DFT results

compound & system & functional & remark & ΔE_rxn (electronic) [eV] & Gibbs free energy change at 200 °C for gaseous reactants and products each at 1 bar [eV] & Gibbs free energy change at 300 °C for gaseous reactants and products each at 1 bar [eV] & Gibbs free energy change at 400 °C for gaseous reactants and products each at 1 bar [eV] \\
\hline
reaction Co(iPr-amd)2(g) + CH3OH(g) → Co(s) + 2 HiPr-amd(g) + HCHO(g) & HiPr-amd: N,N'-diisopropylacetamidine, iPr-amd: N,N'-diisopropylacetamidinate & r²SCAN+rVV10//rev-vdW-DF2 & this method missed its lab check, putting depositions too far uphill & -0.04 & -1.04 & -1.23 & -1.42 \\